Simulation summary

CuAs2Cl in R3m by r²SCAN+rVV10 => mean electron mass 0.41 electron masses